When gaseous BeF2 (name: beryllium difluoride) is calculated with binary-encounter-Bethe (BEB) theory on G0W0 levels//ωB97X-D3(BJ) (remark: not checked against measurements), the electron energy at the peak of the ionization cross section is 111 eV. When gaseous InMe3(SMe2) (name: (dimethyl sulfide)trimethylindium) is calculated with binary-encounter-Bethe (BEB) theory on G0W0 levels//ωB97X-D3(BJ) (remark: not checked against measurements), the electron energy at the peak of the ionization cross section is 70 eV. When gaseous AlEtCl2 (name: dichloro(ethyl)aluminium) is calculated with binary-encounter-Bethe (BEB) theory on G0W0 levels//ωB97X-D3(BJ) (remark: not checked against measurements), the electron energy at the peak of the ionization cross section is 68 eV. When gaseous BFBr2 (name: dibromofluoroborane) is calculated with binary-encounter-Bethe (BEB) theory on G0W0 levels//ωB97X-D3(BJ) (remark: not checked against measurements), the electron energy at the peak of the ionization cross section is 70 eV. We ran binary-encounter-Bethe (BEB) theory on G0W0 levels//ωB97X-D3(BJ) on gaseous Mg(OiPr)2 (name: diisopropoxomagnesium) (remark: not checked against measurements) and found that its electron energy at the peak of the ionization cross section is 74 eV. We ran binary-encounter-Bethe (BEB) theory on G0W0 levels//ωB97X-D3(BJ) on gaseous HtBu-amd (name: N,N'-di-tert-butylacetamidine) (remark: not checked against measurements) and found that its electron energy at the peak of the ionization cross section is 73 eV. When gaseous BBr3(SMe2) (name: tribromo(dimethyl sulfide)boron) is calculated with binary-encounter-Bethe (BEB) theory on G0W0 levels//ωB97X-D3(BJ) (remark: not checked against measurements), the electron energy at the peak of the ionization cross section is 63 eV. When gaseous SiMe3(OPh) (name: trimethyl(phenoxy)silane) is calculated with binary-encounter-Bethe (BEB) theory on G0W0 levels//ωB97X-D3(BJ) (remark: not checked against measurements), the electron energy at the peak of the ionization cross section is 72 eV.